formula, symmetry, theory, remark, configurational energy (Pna21 ordering taken as zero) [meV/atom]
ZnSnN2, "Pca21, orthorhombic", DFT (PBEsol), doubtful: it includes the strain energy of another functional's geometry, 74.09